Simulation summary

At the r²SCAN level, an ordered alloy with Cd on 1 of 8 In sites in InP (F-43m) (neutral In7CdP8 cell of symmetry F-43m, in tension along [111], other stresses relaxed) shows a minimum In–P distance at maximum stress among atoms that are neighbors in the unstrained crystal of 2.57 Å, a longest In-P distance at maximum stress among pairs that are neighbours in the undeformed lattice of 3.00 Å, a minimum Cd–P distance at maximum stress among atoms that are neighbors in the unstrained crystal of 2.64 Å and a longest Cd-P distance at maximum stress among pairs that are neighbours in the undeformed lattice of 2.80 Å.